| compound | space group | system | method | remark | density of states within about 0.4 eV of the Fermi level [states/eV per atom] |
|---|---|---|---|---|---|
| Ta2Re2SeTe7 | P3m1 | at 3 GPa | rVV10 | - | 0.757 |
| NbTaN2 | P-6 | -1.5% biaxial strain in the (0001) plane, other dimensions held | GGA-PBE | doubtful | 0.134 |